Computed values

| Formula | Symmetry | Theory | Remark | Energy of mixing from SrTiO3 and SrSnO3 in the I4/mcm structure [meV/atom] |
|---|---|---|---|---|
| tetragonal O6 Sn1 Sr2 Ti1 | No. 87 | LAK | doubtful: it includes the strain energy of another functional's geometry | 5.821 |